{"formula": "decomposition of adsorbed CHCHO to adsorbed HCO and adsorbed CH on the Ir(211) surface", "xc": "rev-vdW-DF2", "breaking C–C bond length in the transition state [Å]": 1.79, "TS imaginary mode frequency with a frozen slab (absolute value) [cm-1]": 506, "net adsorbate charge at the transition state from Bader analysis [e]": -0.60, "ΔZPE‡ (forward) [eV]": -0.09}
{"formula": "the reaction CHCCHC* → 2 CHC* on Ru(0001) precovered with 3.9 O per nm²", "case": "1.02 nm² cell", "xc": "rev-vdW-DF2", "remark": "the layer rearranges into a higher form than its reference, and a lower one may exist", "breaking C–C bond length in the transition state [Å]": 1.98, "TS imaginary mode frequency with a frozen slab (absolute value) [cm-1]": 365, "net adsorbate charge at the transition state from Bader analysis [e]": -1.18, "ΔZPE‡ (forward) [eV]": -0.12}